DFT results

Calculations on Te substituting for S in GaS (R-3m) (1 in 26) with LDA (remark: doubtful: it includes the strain energy of another functional's geometry) yield a substitution energy of 1.15 eV.

With PBEsol, we obtain for Zn3As2O8 (P-1) an electron effective mass of 0.31 m_e.

With PBEsol, we obtain for Ag9Al2Sn (P4/mmm) a density of states within about 0.4 eV of the Fermi level of 0.292 states/eV per atom.

Calculations on the (110) surface of B2 ScAg (Pm-3m) (14.4 Å film) with LDA yield a density of states within about 0.2 eV of the Fermi level of 1.054 states/eV per atom.

Calculations on substitutional Fe on the Co site (next to 6 Co and 6 Cu) in Co4 Cu3 Ni1 (#166) (1 of 16 replaced) with PBEsol yield a density of states within about 0.4 eV of the Fermi level of 1.061 states/eV per atom, a spin polarisation near the Fermi level of -63.74 %, a net spin moment of the cell of 27.89 μB and a largest spin moment on one atom of 2.605 μB.

With PBEsol, we obtain for the (1 0 1) facet of Ni1 Ru2 Y3 (#123) (9.6 Å thick film) a work function of 3.23 eV.

Calculations on Al2 Ga1 Li3 O6 (#8) with HSE06 yield a calculated band gap of 3.20 eV.

Calculations on a nanosheet of O2 Sr1 Tl2 (#166) (1-layer slab) with vdW-DF-cx yield an electron affinity of 2.64 eV.

With PBEsol+DMFT, we obtain for Al3 Co1 Ni2 Ru2 (#160) a largest lasting moment of a d shell in the paramagnet of 1.739 μB and a largest instantaneous moment of a d shell of 1.951 μB.

Calculations on the (11-20) facet of Ir3 Sn2 Ti2 (#160) (11.0 Å thick film) with r²SCAN yield a density of states within about 0.2 eV of the Fermi level of 0.354 states/eV per atom.

With r²SCAN, we obtain for the (010) surface of Nb5Ge (Cmmm) (13.5 Å film) a mean distance to the nearest neighbour of 2.779 Å, a distance between the film's outermost nuclei of 11.21 Å and a shortest distance between two atoms of 2.755 Å.

Calculations on Na substituting for Ca (11-fold site) in Ca3SiO (Imma) (1 in 18) with SevenNet-l3i5 (machine-learned potential) yield a substitution energy of 0.88 eV.

Calculations on neutral interstitial O in Al4 Cu1 Ni3 (#229) (supercell of 32 atoms) with vdW-DF2 yield a density of states within about 0.4 eV of the Fermi level of 0.312 states/eV per atom.

With HSE06, we obtain for substitutional P on the Te site (site 2 of 4) in ordered Cd0.625Hg0.375Se0.25Te0.75 (#25) (1 of 12 replaced) (remark: doubtful: it includes the strain energy of another functional's geometry) a substitution energy of 1.86 eV.

With r2SCAN+D4, we obtain for the (11-20) facet of Ac2 S2 Te1 (#164) (7.3 Å thick film) an electron affinity of 2.28 eV.

Calculations on the (0 0 1) facet of Al1 K1 S2 (#15) (5.1 Å thick film) with HSE06 (remark: doubtful: the cells may differ in a second way, such as a distortion that only some of them made, so their differences needn't come from the stated change) yield a surface energy of 0.31 J/m2.

With r2SCAN+rVV10, we obtain for substitutional Br on the Se site (next to 4 Cd) in ordered Mg0.2Cd0.8Se (#82) (1 of 15 replaced) a calculated widest gap near the Fermi level of 1.424 eV and a calculated gap between filled and empty levels of 0.000 eV.

With PBEsol, we obtain for As3 Bi1 Mg4 Rb4 (#107) a volume of 30.0 Å³/atom.

Calculations on SrPtPdO6 (P312) with PBEsol yield a density of states within about 0.2 eV of the Fermi level of 1.098 states/eV per atom, a shear modulus (Hill average) of 35.30 GPa, a Young's modulus (Hill average) of 94.40 GPa, an elastic constant C11 of 188.4 GPa, an elastic constant C12 of 110.7 GPa and an elastic constant C13 of 65.15 GPa.

With PET-OMat-S (machine-learned potential), we obtain for Au1 Sr1 Zn3 (#107) a lowest optical phonon at the zone centre (negative if imaginary) of 59.78 cm⁻¹.

Calculations on Br4 Cs2 In1 K1 (#139) with PET-OMAD-S (machine-learned potential) yield a volume of 41.1 Å³/atom.

Calculations on Bi2 Pd9 Zn1 (#123) with PET-MAD-S 1.6 (machine-learned potential) yield a bulk modulus of 132 GPa.

Calculations on Al2 Rh2 Si1 (#164) with r2SCAN+D3(BJ)-ATM yield a calculated band gap of 0.00 eV.

Calculations on the (0 1 0) facet of ordered Hg0.2Zn0.8S0.4Te0.6 (#8) (8.3 Å thick film) with PBEsol yield an electron affinity of 3.74 eV.